DFT results

crystal, symmetry, system, method, remark, result
Hg2CdSeS2, "Cmc21, orthorhombic", hole carriers, r2SCAN + SOC, "The undoped crystal's own electrons and holes change the coefficient by 10 μV/K or more up to 10¹⁹ per cm³ at 600 K and up to 10²⁰ at 900 K, and the second set's often at heavier doping and lower temperature too. Those values, of which some even have their sign reversed, hang on the gap, and on giving electrons and holes the same relaxation time. r2SCAN usually makes a gap too narrow. HSE06 gives these bands a gap of 0.79 eV", thermopower at 300 K for a doping level of 1e+18 cm⁻³ 533 μV/K; thermopower at 300 K for a doping level of 1e+19 cm⁻³ 344 μV/K; thermopower at 300 K for a doping level of 1e+20 cm⁻³ 173 μV/K; thermopower at 300 K for a doping level of 1e+21 cm⁻³ 58 μV/K
hexagonal lithium cadmium borate, -, hole carriers, HSE06 + SOC, -, thermopower at 300 K for a doping level of 1e+18 cm⁻³ 582 μV/K; thermopower at 300 K for a doping level of 1e+19 cm⁻³ 384 μV/K; thermopower at 300 K for a doping level of 1e+20 cm⁻³ 196 μV/K; thermopower at 300 K for a doping level of 1e+21 cm⁻³ 55 μV/K
Rb2Pt3S4, "Fmmm, orthorhombic", hole carriers, r2SCAN + SOC, -, thermopower at 300 K for a doping level of 1e+18 cm⁻³ 527 μV/K; thermopower at 300 K for a doping level of 1e+19 cm⁻³ 332 μV/K; thermopower at 300 K for a doping level of 1e+20 cm⁻³ 164 μV/K; thermopower at 300 K for a doping level of 1e+21 cm⁻³ 73 μV/K
SbS2, "C2/m, monoclinic", hole carriers, r2SCAN + SOC, -, thermopower at 300 K for a doping level of 1e+18 cm⁻³ 498 μV/K; thermopower at 300 K for a doping level of 1e+19 cm⁻³ 304 μV/K; thermopower at 300 K for a doping level of 1e+20 cm⁻³ 136 μV/K; thermopower at 300 K for a doping level of 1e+21 cm⁻³ 60 μV/K
CsLiSO4, Pnma, electrons, r2SCAN + SOC, -, thermopower at 300 K for a doping level of 1e+18 cm⁻³ -409 μV/K; thermopower at 300 K for a doping level of 1e+19 cm⁻³ -218 μV/K; thermopower at 300 K for a doping level of 1e+20 cm⁻³ -71 μV/K
Cu2In2SeS3, C2, holes, HSE06 + SOC, -, thermopower at 300 K for a doping level of 1e+18 cm⁻³ 577 μV/K; thermopower at 300 K for a doping level of 1e+19 cm⁻³ 381 μV/K; thermopower at 300 K for a doping level of 1e+20 cm⁻³ 198 μV/K; thermopower at 300 K for a doping level of 1e+21 cm⁻³ 67 μV/K
Na2PdH2, I4/mmm, holes, HSE06 + SOC, -, thermopower at 300 K for a doping level of 1e+18 cm⁻³ -31 μV/K; thermopower at 300 K for a doping level of 1e+19 cm⁻³ -31 μV/K; thermopower at 300 K for a doping level of 1e+20 cm⁻³ -27 μV/K; thermopower at 300 K for a doping level of 1e+21 cm⁻³ 13 μV/K
BaRu2Ge2, "Fddd, orthorhombic", hole carriers, r2SCAN + SOC, "The undoped crystal's own electrons and holes change the coefficient by 10 μV/K or more up to 10²¹ per cm³ at 300 K, up to 10²¹ at 600 K and up to 10²¹ at 900 K, and the second set's often at heavier doping and lower temperature too. Those values hang on the overlap, and on giving electrons and holes the same relaxation time. HSE06 gives these bands no gap", thermopower at 300 K for a doping level of 1e+18 cm⁻³ 36 μV/K; thermopower at 300 K for a doping level of 1e+19 cm⁻³ 36 μV/K; thermopower at 300 K for a doping level of 1e+20 cm⁻³ 37 μV/K; thermopower at 300 K for a doping level of 1e+21 cm⁻³ 28 μV/K